β-Ge₃N₄, (0001)-oriented surface, thickness t = 6.2 Å by DFT-PBE → ionization energy 6.32 eV
AlAs, (101̄0)-oriented slab, ~14 Å thick by DFT-HSE06 → ionization energy 5.79 eV
In₂CS (P3m1, #156), (112̄0)-oriented surface, thickness t = 7.6 Å by DFT-HSE06 → ionization energy 5.27 eV
KAgO₂ (P2₁/c, #14), (010)-oriented surface, thickness t = 5.6 Å by DFT-PBEsol → ionization energy 4.28 eV
InGaO₃, (100)-oriented slab, about 13 Å thick, orientation given in the ordered crystal's axes, with aluminum in place of the outermost indium by DFT-r2SCAN → ionization energy 6.85 eV
Pb4TeSSe2 (P4mm), (110) surface, 6.1 Å film by DFT-r2SCAN → ionization energy 4.41 eV
AlBN₂, (112̄0)-oriented slab, ~9 Å slab cut parallel to {110} of the cubic parent structure, with As occupying the outermost N sites by HSE06@PBE → ionization energy 5.91 eV
GaAlNP (P3m1, #156), (112̄0)-oriented surface, thickness t = 6.9 Å by MS2 → ionization energy 5.42 eV
CrNbO₄ (I4₁md, #109), (110)-oriented surface, thickness t = 4.7 Å by DFT-PBE → ionization energy 5.80 eV
FeAsS (P21/c), (010) surface, 5.6 Å film by r2SCAN+rVV10 (remark: doubtful) → ionization energy 5.17 eV
wurtzite CdSe, (101̄0)-oriented surface, thickness t = 14.9 Å by DFT-PBEsol → ionization energy 5.67 eV [observed: CdSe (P63mc): ionisation energy 6.65 eV]
ordered Cs₀.₅K₀.₅Br (R3̄m, #166), (112̄0)-oriented surface, thickness t = 5.0 Å by PBE+D3(BJ) → ionization energy 5.65 eV
GaAlN2 (P3m1), (11-20) surface, 4.8 Å film by DFT (LDA) → ionization energy 5.74 eV
vacancy-ordered double perovskite Cs₂SnCl₆, (110)-oriented surface, thickness t = 7.3 Å by HSE06@PBE → ionization energy 8.22 eV
r-BN (R3m, #160), freestanding sheet, 1 layer thick by optB86b-vdW → ionization energy 5.94 eV
GeSb₂Se₂Te₂ (R3m, #160), freestanding sheet, 1 layer thick by rev-vdW-DF2 (remark: doubtful) → ionization energy 4.80 eV
2H-GaAs, (112̄0)-oriented surface, thickness t = 12.2 Å by DFT-PBE → ionization energy 5.02 eV [observed: GaAs (F-43m): ionisation energy 5.4 eV (clean surface prepared in UHV, approximate)]
α-quartz GeO₂ (P3₁21, #152), (0001)-oriented surface, thickness t = 5.6 Å by DFT (LDA) → ionization energy 8.26 eV
Pb₃SeTe₂ (P3̄m1, #164), (101̄0)-oriented surface, thickness t = 7.9 Å by HSE06@PBE → ionization energy 5.03 eV
beta-InSe, freestanding sheet, 2 layers thick by PBEsol+D3(BJ) → ionization energy 5.69 eV
CaF₂ (Pnma, #62), (010)-oriented surface, thickness t = 5.5 Å by vdW-DF-C09 → ionization energy 7.92 eV [observed: CaF2 (Fm-3m): ionisation energy 11.96 eV (printed as work function, counted from valence band top)]
Ge4H, sheet, with Br for the outermost H by DFT-HSE06 → ionization energy 5.75 eV
ordered Zr₀.₅Ti₀.₅O₂ (I4̄m2, #119), (100)-oriented surface, thickness t = 3.9 Å by DFT-HSE06 → ionization energy 8.27 eV
GaAl₂As₃ (I4̄m2, #119), (100)-oriented surface, thickness t = 8.0 Å by DFT-HSE06 → ionization energy 5.69 eV
SnSSe, freestanding sheet by WC (remark: doubtful) → ionization energy 6.07 eV
SrFe2As2 (I4/mmm), (101) surface, 3.7 Å film by DFT-PBEsol (remark: doubtful) → ionization energy 4.54 eV
InGaAl2P4 (Cm), (010) surface, 3.9 Å film by DFT-r2SCAN → ionization energy 6.02 eV
InGaAlP3 (Cm), (010) surface, 7.9 Å film by HSE06@PBE → ionization energy 5.92 eV
karrooite (MgTi2O5) (Cmcm), (001) surface, 5.1 Å film by DFT-PBEsol → ionization energy 6.16 eV
low quartz (SiO₂), (0001)-oriented surface, thickness t = 9.1 Å by DFT-r2SCAN → ionization energy 8.71 eV [observed: SiO2 (amorphous): ionisation energy 9.4 eV]
wurtzite ZnO (P63mc), (11-20) surface, 9.9 Å film by DFT (LDA) → ionization energy 6.52 eV [observed: ZnO (P63mc): ionisation energy 7.82 eV (photothreshold)]
WSSe (R3m, #160), freestanding sheet, 3 layers thick by DFT (LDA) (remark: doubtful) → ionization energy 4.08 eV